r²SCAN on HSE06 geometries run on hafnon (HfSiO4), Co atom occupying a Hf lattice site (Co_Hf), charge 0, spin 5/2, about Cs symmetry, nucleus: O with 1 Si at 1.64 Å, 1 Co at 2.12 Å and 1 Hf at 2.22 Å, 2.12 Å from the atom with the most spin finished: quadrupole coupling eQVzz/h of ¹⁷O = 3.42 MHz, net spin on the atom (in its Voronoi cell) = 0.102 electrons
GGA-PBEsol run on Co (P63/mmc), close-packed steps (A and B in turn) on the (0001) surface, unreconstructed, one layer high, from the vicinal (0 1 -1 10) surface with terraces 10.6 Å wide, mean of two alternating steps finished: lowering of the step energy by relaxation (per period) = 40 meV, number of missing neighbours per period (within 2.92 Å, beyond the terraces') = 2, step period = 2.45 Å, step height = 1.98 Å
r²SCAN+rVV10 with HSE06 band edges run on trigonal Te (P3121), interstitial N (N_i) (remark: an unsure finite-size correction; a lower state may be missing; a charge may not be stable; unreliable, as a larger cell changes the relaxation energy greatly; this method missed its lab check on levels) finished: relaxation energy (electron capture at charge 0) = 0.42 eV
DD-r²SCAN + one-dimensional multiphonon theory with HSE06 coupling run on monoclinic HfO2 (P21/c), C atom occupying an O lattice site paired with a La atom occupying a Hf lattice site (C_O–La_Hf), at the O site with 4 Hf neighbors (average distance 2.20 Å), spin moment 1 μB in the 0 charge state and 0 μB in the -1 charge state (remark: such values missed their lab check badly, and real capture can be far faster) finished: direct multiphonon capture cross-section at 300 K (electron capture at charge 0) = 2.6e-21 cm²